At the r2SCAN level, ScY3Li4S8 (No. 166) shows a minimum Sc–S interatomic distance of 2.63 Å, a minimum Li–S interatomic distance of 2.69 Å and a minimum Y–S interatomic distance of 2.71 Å.

At the r2SCAN level, SrPdSn4 (Cmcm) shows a minimum Pd–Sn interatomic distance of 2.68 Å, a Sn–Sn nearest-neighbor distance of 3.10 Å and a minimum Sr–Sn interatomic distance of 3.38 Å.

According to r2SCAN+rVV10, AgNa5I6 (No. 12) has a minimum Ag–I interatomic distance of 3.08 Å and a minimum Na–I interatomic distance of 3.16 Å.

According to r2SCAN, PtCa2Si2 (No. 12) has a Si–Si nearest-neighbor distance of 2.43 Å, a minimum Pt–Si interatomic distance of 2.47 Å and a minimum Ca–Si interatomic distance of 3.02 Å.

At the r2SCAN+rVV10 level, C11H12Cl2 (P-1) shows a minimum C–H interatomic distance of 1.08 Å, a C–C nearest-neighbor distance of 1.39 Å and a minimum C–Cl interatomic distance of 1.76 Å.

At the r2SCAN level, Co4YCaP4 (No. 123) shows a minimum Co–P interatomic distance of 2.21 Å, a minimum Ca–P interatomic distance of 2.98 Å and a minimum Y–P interatomic distance of 2.98 Å.

At the r2SCAN level, G-phase Ni16Hf6Si7 shows a minimum Ni–Si interatomic distance of 2.31 Å and a minimum Hf–Ni interatomic distance of 2.73 Å.

According to r2SCAN, Ce3ONSe2 (No. 12) has a minimum Ce–N interatomic distance of 2.21 Å, a minimum Ce–O interatomic distance of 2.38 Å and a minimum Ce–Se interatomic distance of 2.95 Å.

According to r2SCAN, Sr6Rh2Pd (P-31m) has a minimum Sr–Rh interatomic distance of 2.95 Å and a minimum Sr–Pd interatomic distance of 3.11 Å.

According to r2SCAN+rVV10, Na2K4SbAs (No. 187) has a minimum Na–As interatomic distance of 3.15 Å, a minimum Na–Sb interatomic distance of 3.15 Å, a K–K nearest-neighbor distance of 3.38 Å and a minimum K–As interatomic distance of 3.50 Å.

According to r2SCAN+U+rVV10, Cu2BCl6 (No. 72) has a minimum B–Cl interatomic distance of 1.86 Å and a minimum Cu–Cl interatomic distance of 2.19 Å.

According to r2SCAN, Cr2KCs3O8 (No. 164) has a minimum Cr–O interatomic distance of 1.62 Å, a minimum K–O interatomic distance of 2.69 Å and a minimum Cs–O interatomic distance of 2.95 Å.

At the r2SCAN level, FrZn2HP2O8 (Cmce) shows a minimum H–O interatomic distance of 1.20 Å, a minimum P–O interatomic distance of 1.53 Å, a minimum Zn–O interatomic distance of 1.93 Å and a minimum Fr–O interatomic distance of 3.20 Å.

According to r2SCAN, IrV2C (No. 194) has a minimum V–C interatomic distance of 2.00 Å and a minimum V–Ir interatomic distance of 2.68 Å.

At the r2SCAN level, RuSc5 (No. 12) shows a minimum Sc–Ru interatomic distance of 2.68 Å and a Sc–Sc nearest-neighbor distance of 3.11 Å.

According to r2SCAN+rVV10, IrSbBr6 (No. 5) has a minimum Ir–Br interatomic distance of 2.50 Å and a minimum Sb–Br interatomic distance of 2.79 Å.

According to r2SCAN+rVV10, ScNa2SbSe4 (No. 10) has a minimum Sc–Se interatomic distance of 2.73 Å, a minimum Sb–Se interatomic distance of 2.84 Å and a minimum Na–Se interatomic distance of 2.94 Å.

At the r2SCAN level, Bi2ScO4F (P4/mmm) shows a minimum Bi–O interatomic distance of 2.19 Å, a minimum Sc–O interatomic distance of 2.25 Å and a minimum Bi–F interatomic distance of 3.15 Å.

At the r2SCAN level, Ga2In4Ca (No. 125) shows a Ga–Ga nearest-neighbor distance of 2.44 Å, a minimum In–Ga interatomic distance of 2.79 Å and a minimum Ca–In interatomic distance of 3.37 Å.

According to r2SCAN, Sn2RuZr6 (No. 189) has a minimum Zr–Ru interatomic distance of 2.66 Å and a minimum Zr–Sn interatomic distance of 3.03 Å.

At the r2SCAN+rVV10 level, PaSc2Rb3Te6 (No. 12) shows a minimum Sc–Te interatomic distance of 2.98 Å, a minimum Pa–Te interatomic distance of 3.11 Å and a minimum Rb–Te interatomic distance of 3.53 Å.

According to r2SCAN, CdBa3Si2O8 (No. 164) has a minimum Si–O interatomic distance of 1.60 Å, a minimum Cd–O interatomic distance of 2.29 Å and a minimum Ba–O interatomic distance of 2.48 Å.

At the r2SCAN+rVV10 level, Rb2HoBiS4 (P2/m) shows a minimum Ho–S interatomic distance of 2.75 Å, a minimum Bi–S interatomic distance of 2.83 Å and a minimum Rb–S interatomic distance of 3.26 Å.

At the r2SCAN+U level, FeNiAg2F7 (No. 74) shows a minimum Fe–F interatomic distance of 1.92 Å, a minimum Ni–F interatomic distance of 1.99 Å and a minimum Ag–F interatomic distance of 2.28 Å.